Calculated properties

[LDA] SrAl2SnO6 (strontium aluminum tin oxide) (I-42m, tetragonal): harmonic mean of the directional hole effective masses = 1.162 m0
[GGA-PBEsol] platinum diselenide, isolated sheet, +2.4% biaxial strain in its plane: strain energy per atom = 12.88 meV/atom, average in-plane stress (tensile positive) = 2.154 N/m
[SevenNet-l3i5 (machine-learned potential)] Ca2SnTiO6 (calcium tin titanium oxide) (Pmm2, orthorhombic): lowest ω_opt(Γ) (< 0 if imaginary) = 43.55 cm-1
[optB88-vdW] Zr3CN2 (C2/m, monoclinic), C2/m order with 56% unlike pairs: average DOS within approximately ±0.4 eV of the Fermi level = 0.282 states/eV per atom, total energy with respect to the C2/m configuration with 50% unlike-atom pairs = 0.286 meV/atom
[GGA-PBEsol] YTaO4 (P-4m2): calculated VBM–CBM gap = 2.30 eV; vs measured: YTaO4 (phase not stated): optical gap 5.1 eV (undoped, absorption and luminescence spectra)
[PBE+D3(BJ)] In2CS (P3m1, trigonal) (remark: doubtful): c44 = 17.06 GPa, Poisson's ratio νH in the Hill approximation = 0.319, longitudinal sound velocity vl (polycrystalline) = 4.512 km/s, aggregate shear-wave velocity VS = 2.327 km/s, θD from elastic constants = 280.8 K
[GGA-PBE] Mn-Fe compound MnFe3 (C2/m, monoclinic): a-axis lattice constant = 4.379 Å, cell parameter along the b axis = 2.453 Å, c = 8.211 Å, volumetric mass density = 8.457 g cm⁻³, average nearest-neighbor distance = 2.431 Å, lattice angle β of the conventional cell = 97.79 degrees
[GGA-PBE] ZrS2 (P63mc): calculated lowest direct bandgap = 1.383 eV
[GGA-PBE] ordered HfGe0.5Si0.5O4 (I-4, tetragonal): calculated lowest direct bandgap = 4.316 eV
[r²SCAN] ZrSSe, isolated sheet, -1.5% biaxial strain in its plane: calculated lowest direct bandgap = 1.562 eV
[rev-vdW-DF2] MoVS4 (P-6m2): formation enthalpy = -1.04 eV/atom
[rev-vdW-DF2] Ga3Al3N4Sb2 (P3m1), at 8 GPa: calculated VBM–CBM gap = 0.00 eV